DFT results

r2SCAN+rVV10 run on Fr2GeAs2 (Ibam) finished: dNN(Ge–As) = 2.47 Å, dNN(Fr–As) = 3.67 Å